monoclinic Au4CuMg in C2/m was studied in r2SCAN, where its mean imaginary part of the interband dielectric function from 800 to 2500 nm equals 26.
Within r2SCAN, triclinic K2Ga2O9P2 in P-1 is found to have an effective electron mass along a direction 6° from [010] of 0.46 mₑ, a CB effective mass me* at 20° from the a* direction of 0.53 mₑ and an effective electron mass at 3° to the ab-plane normal of 0.63 mₑ.
tetragonal Pd8BaP4 in I4/m was studied in r2SCAN, where its CIE L* equals 79, its CIELAB a* (+ red, − green) equals -1, its CIE b* equals 15 and its chroma C* equals 15.
VFeNiRh in Pmmm was studied in r2SCAN, where its mean imaginary part of the interband dielectric function from 800 to 2500 nm equals 36.
Sr2Ni3Sn5 in Ibam was studied in r2SCAN, where its ρλ along the worst axis equals 23.9 ×10⁻¹⁶ Ω m².
orthorhombic CuCaAsO4 in Imma was studied in r2SCAN, where its formation enthalpy equals -1.81 eV/atom.
Within r2SCAN+rVV10, rhombohedral RuTb7I12 in R-3 is found to have a total magnetic moment without the 4f contribution of 1.01 μB per formula unit, a μ₀M (excl. 4f moments) of 0.016 T and a percent spin polarization at the Fermi level excluding 4f moments of -60.
tetragonal InPd14Hf in P4/mmm was studied in r2SCAN, where its interband ε2 at 3 eV equals 13 and its interband ε2 at 5 eV equals 6.0.